First-principles data

## rhombohedral perovskite BiAlO3
DD-r²SCANH with spin-orbit coupling results
minimum direct energy gap less the fundamental gap with the dielectric-dependent hybrid DD-r²SCANH: 0.02 eV

## Dy2O2S (dysprosium oxysulfide) (space group #164)
DD-r²SCANH results
remark: 4f levels left out
minimum direct energy gap less the fundamental gap with the dielectric-dependent hybrid DD-r²SCANH: 0.26 eV

## Os4ZnAl6Si (space group P2)
DD-r²SCANH with spin-orbit coupling results
minimum direct energy gap less the fundamental gap with the dielectric-dependent hybrid DD-r²SCANH: 0.38 eV

## Cd2Zn3I8 (space group #11)
DD-r²SCANH with spin-orbit coupling results
minimum direct energy gap less the fundamental gap with the dielectric-dependent hybrid DD-r²SCANH: 0.00 eV

## Al2WO6 (space group #60)
DD-r²SCANH with spin-orbit coupling results
minimum direct energy gap less the fundamental gap with the dielectric-dependent hybrid DD-r²SCANH: 0.02 eV

## Ba4Al6O12(O2) (space group #121)
DD-r²SCANH with spin-orbit coupling results
minimum direct energy gap less the fundamental gap with the dielectric-dependent hybrid DD-r²SCANH: 0.04 eV

## Nb3V5O20 (space group #75)
DD-r²SCANH with spin-orbit coupling results
minimum direct energy gap less the fundamental gap with the dielectric-dependent hybrid DD-r²SCANH: 0.03 eV

## Cu2GaAlO4 (space group R-3m)
DD-r²SCANH with spin-orbit coupling results
minimum direct energy gap less the fundamental gap with the dielectric-dependent hybrid DD-r²SCANH: 1.01 eV

## AlGeS (space group #166)
DD-r²SCANH with spin-orbit coupling results
minimum direct energy gap less the fundamental gap with the dielectric-dependent hybrid DD-r²SCANH: 0.28 eV

## MgZn3O4 (space group P-43m)
DD-r²SCANH with spin-orbit coupling results
minimum direct energy gap less the fundamental gap with the dielectric-dependent hybrid DD-r²SCANH: 0.00 eV

## HfGe2MoTe3O2F16 (space group #5)
DD-r²SCANH with spin-orbit coupling results
minimum direct energy gap less the fundamental gap with the dielectric-dependent hybrid DD-r²SCANH: 0.01 eV

## HfZrSi2O8 (space group #119)
DD-r²SCANH with spin-orbit coupling results
minimum direct energy gap less the fundamental gap with the dielectric-dependent hybrid DD-r²SCANH: 0.40 eV